DFT results

[HSE06] InGaZnO4 (P2/m), gallium vacancy (V_Ga), with its cations ordered, net spin 1 μB at charge -2 and 0 μB at charge -3 (remark: one charge is never the lowest (negative U); the same atoms are lower as another defect; the carrier changes its orbital on the way; such barriers missed their lab check, and real ones can be far lower): classical electron-capture energy barrier from the crossing of the configuration-coordinate curves, initial charge -2 = 0.00 eV, nonradiative electron capture barrier in the Marcus approximation, charge state -2 before capture = 0.03 eV, non-radiative hole-capture barrier by Marcus theory, starting from charge state -3 = 0.09 eV
[HSE06] β-Si3N4, interstitial silicon (Si_i), net spin 1 μB at charge +3 and 0 μB at charge +2, in a metastable form at charge +2 (remark: such barriers missed their lab check, and real ones can be far lower): classical barrier to hole trapping by the defect in charge state +2, from configuration-coordinate curves = 0.17 eV, non-radiative hole-capture barrier by Marcus theory, starting from charge state +2 = 0.17 eV
[DD-r2SCAN] GaN, interstitial platinum (Pt_i), net spin 0 μB at charge +2 and 1 μB at charge +1 (remark: a lower electronic state was found; such barriers missed their lab check, and real ones can be far lower): classical barrier to hole trapping by the defect in charge state +1, from configuration-coordinate curves = 0.02 eV, non-radiative hole-capture barrier by Marcus theory, starting from charge state +1 = 0.00 eV
[HISS] baddeleyite-type HfO2, gold-for-hafnium substitution (Au_Hf), net spin 0 μB at charge +1 and 1 μB at charge 0, in a metastable form at charge 0 (remark: one charge is never the lowest (negative U); from an extrapolated curve; such barriers missed their lab check, and real ones can be far lower): classical electron-capture energy barrier from the crossing of the configuration-coordinate curves, initial charge +1 = 1.91 eV
[HSE06] alpha-Al2O3, palladium-for-aluminum substitution (Pd_Al), net spin 2 μB at charge -1 and 1 μB at charge -2 (remark: from an extrapolated curve; such barriers missed their lab check, and real ones can be far lower): classical electron-capture energy barrier from the crossing of the configuration-coordinate curves, initial charge -1 = 0.14 eV
[DD-r2SCAN] Si, nitrogen-vacancy pair (N_Si–V_Si), net spin 0 μB at charge +1 and 1 μB at charge 0 (remark: from an extrapolated curve; such barriers missed their lab check, and real ones can be far lower): classical electron-capture energy barrier from the crossing of the configuration-coordinate curves, initial charge +1 = 1.21 eV
[r2SCAN] 4H-SiC, interstitial titanium (Ti_i), net spin 3 μB at charge +1 and 2 μB at charge 0 (remark: the spin is unsure; from an extrapolated curve; such barriers missed their lab check, and real ones can be far lower): classical electron-capture energy barrier from the crossing of the configuration-coordinate curves, initial charge +1 = 0.01 eV
[HISS] β-Ga2O3 (C2/m), C on O's site, on the O site with 3 Ga neighbours at a mean 1.91 Å, net spin 0 μB at charge +4 and 1 μB at charge +3, in a metastable form at charge +4 (remark: it has rearranged away from the named sites; one charge is never the lowest (negative U); an unsure charge correction; from an extrapolated curve; such barriers missed their lab check, and real ones can be far lower): classical electron-capture energy barrier from the crossing of the configuration-coordinate curves, initial charge +4 = 0.14 eV